Li2MgGeTe4 (Pmn21) was studied in HSE06, where its calculated direct gap E_g^dir equals 1.84 eV and its bandgap calculated with spin–orbit coupling (SOC) equals 1.45 eV.
Within r2SCAN, Sc4Ti3N7 (R-3) is found to have a net magnetization of 0.0 μB per atom.